Simulation summary

Crystal	Symmetry	Theory	Result
La₂YNi₂B₂N₃	I4/mmm, #139	r²SCAN	electrons per atom (filled shells, Ni 3d) 8.7; band centre from the Fermi level (filled shells, Ni 3d) -2.49 eV; electrons per atom (filled shells, B 2p) 2.2; band centre from the Fermi level (filled shells, B 2p) -4.39 eV; electrons per atom (filled shells, N 2p) 4.0; band centre from the Fermi level (filled shells, N 2p) -3.71 eV
MgNi₃Sn₃	R3̄, #148	r²SCAN	electrons per atom (filled shells, Ni 3d) 9.0; band centre from the Fermi level (filled shells, Ni 3d) -1.90 eV; electrons per atom (filled shells, Sn 5s) 1.5; band centre from the Fermi level (filled shells, Sn 5s) -7.93 eV; electrons per atom (filled shells, Sn 5p) 2.9; band centre from the Fermi level (filled shells, Sn 5p) -3.59 eV
Sc2TiZn6	P6/mmm	r²SCAN	electrons per atom (filled shells, Sc 3d) 2.2; band centre from the Fermi level (filled shells, Sc 3d) -1.78 eV; electrons per atom (filled shells, Ti 3d) 3.2; band centre from the Fermi level (filled shells, Ti 3d) -1.37 eV; electrons per atom (filled shells, Zn 3d) 9.9; band centre from the Fermi level (filled shells, Zn 3d) -7.39 eV
Zr₃CuO	Cmcm, #63	r²SCAN	electrons per atom (filled shells, Zr 4d) 3.0; band centre from the Fermi level (filled shells, Zr 4d) -2.01 eV; electrons per atom (filled shells, Cu 3d) 9.6; band centre from the Fermi level (filled shells, Cu 3d) -3.67 eV; electrons per atom (filled shells, O 2p) 4.8; band centre from the Fermi level (filled shells, O 2p) -7.27 eV
ZrOsSi	Pnma	r²SCAN	electrons per atom (filled shells, Zr 4d) 3.0; band centre from the Fermi level (filled shells, Zr 4d) -2.56 eV; electrons per atom (filled shells, Os 5d) 7.1; band centre from the Fermi level (filled shells, Os 5d) -2.78 eV; electrons per atom (filled shells, Si 3p) 2.9; band centre from the Fermi level (filled shells, Si 3p) -3.83 eV
RbEu₄F₁₀	I4/mmm, #139	r²SCAN	electrons per atom (filled shells, Rb 4p) 6.0; band centre from the Fermi level (filled shells, Rb 4p) -11.38 eV; electrons per atom (filled shells, Eu 5d) 0.7; band centre from the Fermi level (filled shells, Eu 5d) -7.17 eV; electrons per atom (filled shells, Eu 4f) 6.7; band centre from the Fermi level (filled shells, Eu 4f) -0.44 eV
gallium metaphosphate	P2₁/c, #14	r²SCAN	electrons per atom (filled shells, O 2p) 5.0; band centre from the valence band top (filled shells, O 2p) -2.72 eV
Pd₂Pt₅Sb	Pbam, #55	r²SCAN	electrons per atom (filled shells, Sb 5p) 3.0; band centre from the Fermi level (filled shells, Sb 5p) -5.58 eV
Ba2CuZrTe5	Cmc21	r2SCAN+rVV10	electrons per atom (filled shells, Ba 5p) 6.0; band centre from the Fermi level (filled shells, Ba 5p) -12.98 eV; electrons per atom (filled shells, Cu 3d) 9.7; band centre from the Fermi level (filled shells, Cu 3d) -2.47 eV; electrons per atom (filled shells, Zr 4d) 2.8; electrons per atom (filled shells, Te 5s) 1.8
C₁₈H₁₅BrO₃	P1̄, #2	r2SCAN+rVV10	electrons per atom (filled shells, Br 4p) 5.0; band centre from the valence band top (filled shells, Br 4p) -1.91 eV
Sc₂PtSi	P2₁/m, #11	r²SCAN	electrons per atom (filled shells, Sc 3d) 1.8; band centre from the Fermi level (filled shells, Sc 3d) -2.28 eV; electrons per atom (filled shells, Pt 5d) 8.9; band centre from the Fermi level (filled shells, Pt 5d) -3.97 eV; electrons per atom (filled shells, Si 3p) 3.4; band centre from the Fermi level (filled shells, Si 3p) -2.70 eV
FrCr₃S₅	C2/m, #12	r²SCAN	electrons per atom (filled shells, Cr 3d) 4.7; band centre from the valence band top (filled shells, Cr 3d) -2.23 eV; electrons per atom (filled shells, S 3p) 4.8; band centre from the valence band top (filled shells, S 3p) -2.91 eV
C₁₄H₁₂CoN₄	C2/c, #15	r2SCAN+rVV10	electrons per atom (filled shells, H 1s) 0.7; band centre from the valence band top (filled shells, H 1s) -6.06 eV
ScHfFe₄	F4̄3m, #216	r²SCAN	electrons per atom (filled shells, Sc 3d) 2.0; band centre from the Fermi level (filled shells, Sc 3d) -1.84 eV; electrons per atom (filled shells, Hf 5d) 3.2; band centre from the Fermi level (filled shells, Hf 5d) -2.19 eV; electrons per atom (filled shells, Fe 3d) 6.8; band centre from the Fermi level (filled shells, Fe 3d) -2.36 eV
Ca₂Ir₂Zn₃Al	Cm, #8	r²SCAN	electrons per atom (filled shells, Ir 5d) 8.7; band centre from the Fermi level (filled shells, Ir 5d) -2.45 eV; electrons per atom (filled shells, Zn 3d) 10; band centre from the Fermi level (filled shells, Zn 3d) -7.24 eV; electrons per atom (filled shells, Al 3p) 2.5; band centre from the Fermi level (filled shells, Al 3p) -3.22 eV
V5Ge2B	I4/mcm	r²SCAN	electrons per atom (filled shells, V 3d) 4.0; band centre from the Fermi level (filled shells, V 3d) -1.99 eV; electrons per atom (filled shells, Ge 4s) 1.3; band centre from the Fermi level (filled shells, Ge 4s) -9.75 eV; electrons per atom (filled shells, Ge 4p) 3.1; band centre from the Fermi level (filled shells, Ge 4p) -3.79 eV
Sn₅O₆	P2₁/c, #14	r2SCAN+rVV10	electrons per atom (filled shells, Sn 5s) 1.3; band centre from the valence band top (filled shells, Sn 5s) -5.05 eV; electrons per atom (filled shells, Sn 5p) 1.2; band centre from the valence band top (filled shells, Sn 5p) -3.66 eV; electrons per atom (filled shells, O 2p) 5.0; band centre from the valence band top (filled shells, O 2p) -3.91 eV
Ti₅Mn₇	P3̄m1, #164	r²SCAN	electrons per atom (filled shells, Ti 3d) 2.9; band centre from the Fermi level (filled shells, Ti 3d) -1.60 eV; electrons per atom (filled shells, Mn 3d) 5.8; band centre from the Fermi level (filled shells, Mn 3d) -2.39 eV
CaMgPd₅P₂	P4/mmm, #123	r²SCAN	electrons per atom (filled shells, Pd 4d) 9.4; band centre from the Fermi level (filled shells, Pd 4d) -3.18 eV; electrons per atom (filled shells, P 3p) 3.8; band centre from the Fermi level (filled shells, P 3p) -4.67 eV
LaIrBr	P-3m1	r2SCAN+rVV10	electrons per atom (filled shells, La 5d) 1.8; band centre from the Fermi level (filled shells, La 5d) -3.36 eV; electrons per atom (filled shells, La 4f) 0.2; band centre from the Fermi level (filled shells, La 4f) -2.32 eV; electrons per atom (filled shells, Ir 5d) 8.0; band centre from the Fermi level (filled shells, Ir 5d) -2.84 eV
Ag14Sn2Te9	P-1	r2SCAN+rVV10	electrons per atom (filled shells, Ag 4d) 9.9; band centre from the valence band top (filled shells, Ag 4d) -4.47 eV; electrons per atom (filled shells, Sn 5s) 1.9; band centre from the valence band top (filled shells, Sn 5s) -6.32 eV; electrons per atom (filled shells, Sn 5p) 2.1; electrons per atom (filled shells, Te 5s) 1.8
ordered Sr₂CuW₀.₂Mo₀.₈O₆	C2/m, #12	r2SCAN+U	electrons per atom (filled shells, O 2p) 5.1; band centre from the valence band top (filled shells, O 2p) -2.48 eV
Mg₂Co₂Ge	P4/mbm, #127	r²SCAN	electrons per atom (filled shells, Co 3d) 8.0; band centre from the Fermi level (filled shells, Co 3d) -2.44 eV; electrons per atom (filled shells, Ge 4s) 1.6; band centre from the Fermi level (filled shells, Ge 4s) -9.72 eV; electrons per atom (filled shells, Ge 4p) 3.6; band centre from the Fermi level (filled shells, Ge 4p) -4.09 eV
ordered ScZrSb₀.₅As₀.₅	I4mm, #107	r²SCAN	electrons per atom (filled shells, Sb 5p) 3.9; band centre from the Fermi level (filled shells, Sb 5p) -3.49 eV; electrons per atom (filled shells, As 4s) 1.6; band centre from the Fermi level (filled shells, As 4s) -11.58 eV; electrons per atom (filled shells, As 4p) 4.0; band centre from the Fermi level (filled shells, As 4p) -3.66 eV